When alpha-Pd$_3$Nb is calculated with GGA-PBEsol, the net magnetic moment μ is 0.0 μB per atom.

We ran r²SCAN on Sn$_5$Zn$_2$Hg$_3$Cu$_{10}$S$_{20}$ [C2] and found that its net magnetic moment μ is 0.0 μB per atom.

We ran r²SCAN on ZnCa$_4$O$_5$ [C2/m] and found that its net magnetic moment μ is 0.0 μB per atom.

We ran r²SCAN on NbLaO$_4$ [Cmc2$_1$] and found that its net magnetic moment μ is 0.0 μB per atom.

We ran rev-vdW-DF2 on Ga$_2$GeSe [I-42d] and found that its net magnetic moment μ is 0.0 μB per atom.

We ran r²SCAN on TiSr$_3$O$_5$ [Pmmn] and found that its net magnetic moment μ is 0.0 μB per atom.

When Fe$_2$TbGeN [Cmcm] is calculated with r²SCAN (remark: 4f moments left out), the net magnetic moment μ is 0.0 μB per atom.

When MoGa$_2$O$_6$ [Pbcn] is calculated with r²SCAN+rVV10, the net magnetic moment μ is 0.0 μB per atom.

When BaSrLuBiO6 [Pc] is calculated with r²SCAN, the net magnetic moment μ is 0.0 μB per atom.

When Nd$_4$Sr$_3$O$_9$ [Cc] is calculated with HSE (remark: 4f moments left out), the net magnetic moment μ is 0.0 μB per atom.

When BaN$_6$ [P2$_1$/m] is calculated with r²SCAN, the net magnetic moment μ is 0.0 μB per atom.

When Bi2OF4 [C2/c] is calculated with r²SCAN+rVV10, the net magnetic moment μ is 0.0 μB per atom.

When CrNiO$_4$ [Cmcm] is calculated with r²SCAN, the net magnetic moment μ is 0.0 μB per atom.

When Sr7Cu8VO16 [Imm2] is calculated with r²SCAN+U, the net magnetic moment μ is 0.1 μB per atom.

We ran r²SCAN on Co4ZnGa11 [P2/m] and found that its net magnetic moment μ is 0.0 μB per atom.

We ran r²SCAN on Nd$_{63}$Ca [Fm-3m] (remark: 4f moments left out) and found that its net magnetic moment μ is 0.0 μB per atom.